First-principles data

Compound & Theory & Remark & Formation energy (against CH4(g) and H2(g)) [eV] \\
\hline
CH$_3$C adsorbed on the Ru(0001) surface & rev-vdW-DF2 & this method missed its lab check & 0.80 \\